Computed values

compound & case & method & remark & binding energy to the surface (negative if bound) [eV] \\
\hline
SiMe3(NHSiMe3) adsorbed on bare TiN(100) & undissociated, 0.86 molecules/nm² & vdW-DF2 & the same calculation in r2SCAN+rVV10 missed its lab check & -0.65 \\